Simulation summary

| Crystal | Symmetry | Case | Theory | Result |
|---|---|---|---|---|
| Mo3Fe3AlGe | Pm, no. 6 | +2.4% biaxial strain in (010), no Poisson relaxation | DFT (PBE) | nearest-neighbor distance averaged over all atoms 2.616 Å; minimum first-shell distance around Fe 2.534 Å; maximum first-shell bond length around iron 2.967 Å |
| Sr2HfTiO6 | P4/mmm, no. 123 | +3% [100] uniaxial strain, lateral dimensions fixed | DFT (PBEsol) | nearest-neighbor distance averaged over all atoms 2.153 Å; minimum first-shell distance around Hf 2.009 Å; maximum first-shell bond length around hafnium 2.076 Å |
| CuGaW2O8 | P2, no. 3 | [001], [010] shear strain component = +0.75% | DFT (PBEsol) | nearest-neighbor distance averaged over all atoms 1.890 Å; minimum first-shell distance around Cu 2.039 Å; maximum first-shell bond length around copper 2.192 Å |
| pyrite-type CdS2 | - | +3% [111] uniaxial strain, lateral dimensions fixed | DFT (PBEsol) | nearest-neighbor distance averaged over all atoms 2.288 Å; minimum first-shell distance around Cd 2.696 Å; maximum first-shell bond length around cadmium 2.716 Å |